First-principles data

When a Zn atom (bonded to 4 O; 3.06 Å from the defect) at an O vacancy holding one H (charge -1; as H on metal; the missing O was bonded to 2 In and 2 Zn; nearest metals In at 1.7 Å, Zn at 1.8 Å, In at 2.1 Å, Zn at 2.3 Å and Ga at 3.4 Å) in a-InGaZnO4 at a low density of 5.24 g/cm³ is calculated with LAK on r2SCAN geometries (remark: such values missed their lab check; a learned potential made the glass; it may ionize in a larger cell; metals trap two of the electrons, and in HSE06 such forms are almost never as stable as charge +1), the ⁶⁷Zn quadrupolar coupling constant C_Q is -10.9 MHz.
We ran r²SCAN on O trapped at a vacancy of Al in AuAl2 (Fm-3m) (O next to 3 Al, one Au atom moved from its own site to a site of Al) and found that its minimum O-Al distance is 1.81 Å and its distance from O to the nearest ideal Au lattice site (vacant) is 1.38 Å.
When Al on Si's site next to interstitial H in β-Si3N4 (P63/m) (charge 0) is calculated with r²SCAN (remark: such values missed their lab check), the initial-state N 1s BE shift vs. pristine bulk (one atom, 2.7 Å from defect center) is -0.85 eV, the initial-state N 1s BE shift vs. pristine bulk (one atom, 2.9 Å from defect center) is 0.20 eV, the initial-state N 1s BE shift vs. pristine bulk (one atom, 3.3 Å from defect center) is 0.20 eV, the initial-state contribution to the Si 2p XPS binding-energy shift from the pristine crystal, averaged over 2 atoms 3.3 Å from the defect centre is 0.22 eV, the initial-state Si 2p BE shift vs. pristine bulk (one atom, 3.6 Å from defect center) is -0.27 eV and the initial-state Si 2p BE shift vs. pristine bulk (one atom, 3.7 Å from defect center) is -0.29 eV.
When an inhibitor layer of isopropanol (bound by iPrOH + OH* → C3H7O* + H2O) on amorphous HfO2 surface with an OH density of 6.7 nm⁻² (1.19 nm² cell) is calculated with ωB97M-V//r2SCAN+rVV10 (remark: r2SCAN+rVV10 missed its lab check on layers' densities and losses; one patch of a glass that a learned potential made; the full layer is unfavourable at 200 °C and 100 Pa), the saturation coverage θ_sat (filled until no sites remain or further molecules gain over 0.7 eV less than the first) is 5.0 molecules per nm².